Computed values

LAK on r2SCAN geometries run on BAs (F-43m) with Be replacing 1.56% of the B atoms (5.7×10²⁰ cm⁻³), periodic array of neutral dopants, at the undoped r2SCAN lattice, no spin-orbit coupling (remark: not checked against measurements) finished: height of the valence-band maximum (VBM) above the Fermi energy = 0.242 eV, depth of the Fermi level below the CBM = 1.906 eV